First-principles data

- trigonal Al3Pd2 (space group P-3m1, No. 164), (01-12) facet, D513 structure, 16.9 Å slab, relaxed in the 1×1 cell, cut between atomic planes 1.93 Å apart, with Pd and Al outermost on both sides: DFT-r2SCAN (remark: the indices depend on the axes' setting, which may be turned 180° about c from the usual one) work function φ 4.7 eV
- cubic cobalt disilicide (space group Fm-3m, No. 225), (210) facet, fluorite lattice, 15.4 Å thick slab, relaxed 1×1 supercell, fracture between layers 0.59 Å apart, one surface ending in Co and the other in Si: DFT-r2SCAN (remark: r2SCAN probably overstates the clean faces' magnetism) work function φ (on the side cut with Co outermost) 4.7 eV, work function φ (on the side cut with Si outermost) 5.0 eV
- tetragonal iron platinum (space group P4/mmm, No. 123), (001) facet, L1_0 structure, asymmetric Fe/Pt-terminated slab 18.6 Å thick, 1×1 cell, relaxed, cut at a 1.86 Å interplanar spacing: DFT-PBEsol work function φ (on the side cut with Fe outermost) 4.6 eV, work function φ (on the side cut with Pt outermost) 5.3 eV
- cubic cobalt (space group Fm-3m, No. 225), (354) facet, vicinal to (111), no surface reconstruction: RPBE on rescaled PBEsol geometries (remark: not checked against measurements) work function φ 4.5 eV; vs experimental value: Co (fcc, Fm-3m): work function = 5 eV
- TiN (space group Fm-3m), (7 11 9) surface, unreconstructed, vicinal to N-ended (111), second lowest-energy edge termination in PBEsol at midway chemical potentials, whose least coordinated atom is N with 2 neighbours, stoichiometric: LDA on rescaled PBEsol geometries (remark: not checked against measurements) work function φ 6.9 eV